DFT results

* Mg2TiGa (P4/mmm): r2SCAN reflectance at a wavelength of 450 nm 47 %, reflectance at a wavelength of 550 nm 58 %, reflectance at a wavelength of 633 nm 57 %, reflectance at a wavelength of 650 nm 56 %